{"compound": "Ni5Ir", "space_group": "P-62m", "system": "neutral Ni-on-Ir antisite defect, simulation box of 36 atoms", "method": "r²SCAN", "mean outward shift of the defect site's first shell of neighbours [Å]": -0.024, "largest shift of a host atom [Å]": 0.025}
{"compound": "SnGe3", "space_group": "Cmcm", "system": "(001) face, 4.2 Å thick hydrogen-passivated film", "method": "HISS", "calculated band gap [eV]": 2.57}
{"compound": "MgY2HfO6", "space_group": "R3", "system": "neutral Y vacancy (site 2 of 2), 40-atom cell, from the pure elements", "method": "MACE-MPA-0 (machine-learned potential)", "formation energy [eV]": 12.08}
{"compound": "Zn2PtTa", "space_group": "P4mm", "system": "(110) face, 8.0 Å thick film", "method": "GGA-PBEsol", "surface energy [J/m²]": 1.97}
{"compound": "Bi3SbSe3Te3", "space_group": "Cm", "system": "neutral F in an interstitial position, vs. pure elements, 30 atoms/cell", "method": "r2SCAN+D3(BJ)", "formation energy [eV]": -2.07}
{"compound": "MgI2", "space_group": "P3m1", "system": "ultrathin sheet, thickness 1 layer", "method": "r2SCAN+D3(BJ)+SOC", "electron affinity [eV]": 2.44}
{"compound": "Hf3Rh2Co", "space_group": "P4/mmm", "system": "Ir substituting for Rh, 12.5% Ir", "method": "MS-B86bl", "density of states within about 0.4 eV of the Fermi level [states/eV per atom]": 0.726, "spin polarisation near the Fermi level [%]": 6.47, "largest spin moment on one atom [μB]": 1.462}
{"compound": "Al2Co3Mo", "space_group": "P4/mmm", "system": "(110) face, 9.7 Å thick film", "method": "rVV10", "work function [eV]": 4.85}
{"compound": "Y2ZnIn", "space_group": "Fm-3m", "system": "(110) surface, 5.1 Å film", "method": "LDA", "density of states within about 0.2 eV of the Fermi level [states/eV per atom]": 1.104}
{"compound": "Al2CoRu", "space_group": "Pmm2", "method": "HSE06", "density of states within about 0.4 eV of the Fermi level [states/eV per atom]": 0.311}
{"compound": "PtCo2W", "space_group": "I-4m2", "system": "(100) face, 5.5 Å thick film", "method": "GGA-PBEsol", "density of states within about 0.2 eV of the Fermi level [states/eV per atom]": 1.440, "spin polarisation near the Fermi level [%]": -35.04, "largest spin moment on one atom [μB]": 1.372}
{"compound": "CuPt2", "space_group": "Cmcm", "system": "(001) face, 5.8 Å thick film", "method": "r2SCAN+SOC", "surface energy [J/m²]": 2.13}
{"compound": "ZnCu2SiSSe3", "space_group": "P1", "system": "neutral Se vacancy defect (site 1 of 2), simulation box of 40 atoms", "method": "HSE06", "remark": "doubtful", "calculated widest gap near the Fermi level [eV]": 1.112}
{"compound": "Ba2Pd6BAs", "space_group": "C2/m", "method": "r²SCAN", "lattice constant a [Å]": 10.46, "lattice constant b [Å]": 6.039, "lattice constant c [Å]": 7.102}
{"compound": "Sn2GeSi11", "space_group": "P1", "system": "Ga substituting for Sn (next to 2 Si and 2 Sn), 1 in 4", "method": "SevenNet-l3i5 (machine-learned potential)", "substitution energy [eV]": -0.61}
{"compound": "NbTiCAs", "space_group": "P-3m1", "system": "neutral C-on-As antisite defect, simulation box of 32 atoms", "method": "r²SCAN", "mean outward shift of the defect site's first shell of neighbours [Å]": -0.161, "largest shift of a host atom [Å]": 0.166}
{"compound": "NiSi2", "space_group": "Fm-3m", "system": "Sc replacing Ni, site fraction 1/8", "method": "LDA", "remark": "doubtful: it includes the strain energy of another functional's geometry", "substitution energy [eV]": 2.57}
{"compound": "SnOsNbLi", "space_group": "F-43m", "method": "r²SCAN", "volume [Å³ per atom]": 15.9}
{"compound": "Nb2HfC2", "space_group": "C2/m", "method": "r2SCAN+SOC", "density of states within about 0.4 eV of the Fermi level [states/eV per atom]": 0.312}
{"compound": "Al3Ga5N6As2", "space_group": "P3m1", "system": "neutral As vacancy defect (next to 4 Ga), simulation box of 48 atoms", "method": "HSE06", "density of states within about 0.4 eV of the Fermi level [states/eV per atom]": 0.070}
{"compound": "In4AuNi2", "space_group": "R-3m", "method": "GGA-PBEsol", "bulk modulus [GPa]": 95}
{"compound": "Tl2PbZrS4", "space_group": "C2/c", "system": "neutral H interstitial, 32-atom cell", "method": "GGA-PBEsol", "remark": "doubtful", "net spin moment of the cell [μB]": 0.184, "largest spin moment on one atom [μB]": 0.033}
{"compound": "Al3Ga2BAs6", "space_group": "Cm", "system": "Zn replacing Al (site 3 of 3), site fraction 1/18", "method": "PET-OMat-S (machine-learned potential)", "substitution energy [eV]": 0.56}
{"compound": "YCu2Si2", "space_group": "I4/mmm", "system": "(100) surface, 7.9 Å film", "method": "HSE06", "remark": "doubtful: it includes the strain energy of another functional's geometry", "surface energy [J/m²]": 1.79}
{"compound": "NbMo4Pt2Cu", "space_group": "P-4m2", "system": "neutral Mo-on-Nb antisite, 32-atom cell", "method": "r²SCAN", "density of states within about 0.4 eV of the Fermi level [states/eV per atom]": 0.705}
{"compound": "TaNb4Mo5", "space_group": "P4/mmm", "method": "SevenNet-l3i5 (machine-learned potential)", "remark": "without LO-TO splitting", "highest zone-center phonon frequency [cm⁻¹]": 202}
{"compound": "Zn3MgO4", "space_group": "Pmc21", "system": "P replacing O (site 3 of 4), site fraction 1/16", "method": "HSE06", "calculated gap between filled and empty levels [eV]": 0.000}
{"compound": "SnMgLi2Se2S2", "space_group": "Pc", "method": "SevenNet-0 (machine-learned potential)", "bulk modulus [GPa]": 31}
{"compound": "Al7Ag5", "space_group": "Pm", "system": "neutral Ag vacancy defect (site 2 of 5), simulation box of 24 atoms", "method": "vdW-DF3-opt2", "density of states within about 0.4 eV of the Fermi level [states/eV per atom]": 0.335}
{"compound": "Ti2NbTe6", "space_group": "C2/m", "method": "optB88-vdW", "calculated band gap [eV]": 0.00}
{"compound": "Ga2InTlPd8Nb4", "space_group": "Fmmm", "method": "r2SCAN+SOC", "density of states within about 0.4 eV of the Fermi level [states/eV per atom]": 0.629}
{"compound": "AlIn3O4", "space_group": "Amm2", "method": "GGA-PBEsol", "transverse speed of sound in a polycrystal [km/s]": 2.171, "elastic Debye temperature [K]": 285.2}